According to MACE-MPA-0 (machine-learned potential), RbO₄Br (Pnma) has an E_form of -0.60 eV per atom.
According to MS-B86bl, Fe₃As (Pm-3m) has an average DOS within approximately ±0.2 eV of the Fermi level of 0.641 states/eV per atom, a mean magnitude of the group velocity on the Fermi surface of 4.073 10⁵ m/s, a spin polarization near EF of -14.84 % and a maximum local spin moment of 2.567 μ_B.
According to r2SCAN, Al₆Cu₂AgNi (P3m1) has an average DOS within approximately ±0.2 eV of the Fermi level of 0.248 states/eV per atom.
At the PBEsol level, SnW₂Ta (Ama2) shows an average DOS within approximately ±0.4 eV of the Fermi level of 0.437 states/eV per atom and a ΔE_mix vs. Pm-3n W₃Sn and Pm-3n Ta₃Sn of -70.35 meV atom⁻¹.
At the WC level, a Sb_{S} center (site 5 of 5) in Sr₂B₂S₅ (P1) (1 in 20) shows a total spin moment ms of the cell of 1 μ_B and a maximum local spin moment of 0.603 μ_B.
According to PBEsol, a neutral Kr interstitial in Mg3Zr (P4/mmm) (48-atom cell, Zr-rich) has an energy of formation of 5.94 eV.
At the PBEsol0 level, a Ga_{Ag} center in AgNCO (P2₁/m) (1 in 8) shows a computed maximum gap around the Fermi energy of 4.692 eV and a computed ε(lowest unoccupied) − ε(highest occupied) of 4.692 eV.
According to r2SCAN, the (10-11) face of lanthanum lutetium oxide (LaLuO₃) (R-3) (9.6 Å film) has a γ_surf of 1.35 J m-2.
At the PBEsol level, a neutral Va_{Sb} center (site 5 of 5) in Ga₄In₄As₃Sb₅ (Pmm2) (32-atom cell, from the pure elements) (remark: doubtful) shows an energy of formation of 2.08 eV.
According to r2SCAN, the (10-10) surface of Y3Rh2Au3 (P-62m) (6.2 Å film) has a computed band gap of 0.00 eV.
According to sX-LDA, a 2D form of GaRhSe₃ (P2₁/m) (1 layer) has a computed smallest direct gap of 1.527 eV.
According to r2SCAN, NiCo₂Rh(100) surface (I4/mmm) (5.4 Å film) has a nearest-neighbor distance averaged over all atoms of 2.509 angstrom, a z_max − z_min of the slab's atomic positions of 3.648 angstrom and a smallest interatomic separation of 2.494 angstrom.
According to r2SCAN, a Sc_{Zr} center (site 2 of 2) in NbTi₂Zr₄N₇ (R-3m) (25% Sc) has a cell parameter a of 3.147 angstrom, a c of 53.97 angstrom, a mean dopant–neighbour distance over the 6 closest atoms of 2.239 angstrom and a relative change in mean atomic volume of -1.044 %.
At the rev-vdW-DF2 level, the (010) surface of Al5As2Sb3 (Cm) (8.4 Å film) shows an E_vac − E_CBM of 4.28 eV.
At the PBEsol level, an As_{S} center in Cu₂B₂SSe₃ (C2) (1 in 4) shows a substitution energy E_sub of 1.52 eV.
According to PBEsol, AgUCsSe₃(110) surface (Cmcm) (12.1 Å film) has an average DOS within approximately ±0.2 eV of the Fermi level of 0.991 states/eV per atom, a spin polarization near EF of 100 % and a maximum local spin moment of 1.962 μ_B.
At the HSE06 level, the (100) surface of La2TaN3O (Immm) (7.9 Å film) shows a computed smallest direct gap of 1.949 eV.
According to LDA, a neutral Va_{La} center (13-fold site) in Sn₃Co₂La₉ (P-3m1) (28-atom cell, from the pure elements) (remark: doubtful: it includes the strain energy of another functional's geometry) has an energy of formation of 1.86 eV.
According to LDA, a neutral Fe vacancy (next to 8 Fe) in Fe5Al3 (Im-3m) (32-atom cell, Al-rich) (remark: doubtful: it includes the strain energy of another functional's geometry) has an energy of formation of 2.29 eV.
According to r²SCAN+rVV10, Mn₆V₅Ge(010) surface (Cmmm) (18.1 Å film) (remark: doubtful) has an average DOS within approximately ±0.2 eV of the Fermi level of 0.477 states/eV per atom, a spin polarization near EF of 12.16 % and a maximum local spin moment of 3.556 μ_B.
According to r2SCAN, the (110) surface of ScAg2Zn (P4mm) (7.0 Å film) has an average DOS within approximately ±0.2 eV of the Fermi level of 0.635 states/eV per atom.
According to r²SCAN+SOC, Ta₂ZrHfSi₂(100) surface (I4mm) (7.6 Å film) has an E_vac − EF of 4.15 eV.
According to optB88-vdW, the (11-20) surface of Sn2Ge3C (P3m1) (7.9 Å film) (remark: doubtful: it includes the strain energy of another functional's geometry) has a γ_surf of 0.73 J m-2.
At the PBEsol level, a Cl_{Te} center in Sc₁₀Sb₃Te₃ (P-62m) (1 in 6) shows an average DOS within approximately ±0.4 eV of the Fermi level of 0.840 states/eV per atom.
At the MACE-MPA-0 (machine-learned potential) level, Sn substituting for Nb (next to 12 Co and 4 Nb) in TiNb3Co8 (P3m1) (1 in 9) shows a substitution energy E_sub of 0.39 eV.
According to PBEsol, Cu₄NiZr (F-43m) has an average DOS within approximately ±0.4 eV of the Fermi level of 0.488 states/eV per atom.
At the SOGGA level, a (001)-oriented film of MnZrGe (about 14 Å thick (on the ordered crystal's own axes), with Ti for the outermost Zr) shows an average DOS within approximately ±0.2 eV of the Fermi level of 0.617 states/eV per atom.
At the HSE06 level, In₂Ba₃P₄ (C2/m) shows a volume per atom of 29.9 Å³/atom.
According to PBEsol, a neutral Mnᵢ center in CrMn₄O₈ (C2/m) (26-atom cell, from the pure elements) (remark: not the ground state) has an energy of formation of -1.22 eV.
At the PBEsol level, a neutral Ir vacancy (next to 10 Ir and 2 Pt) in Ir7Pt (Fm-3m) (32-atom cell, Ir-rich) shows an energy of formation of 1.52 eV.
According to r2SCAN, Ga₂BN₃(100) surface (Imm2) (7.4 Å film) has an ionization energy of 5.53 eV.
According to r²SCAN+D3(BJ), Rh₂Mo(100) surface (Pnma) (9.4 Å film) has an average DOS within approximately ±0.2 eV of the Fermi level of 0.948 states/eV per atom.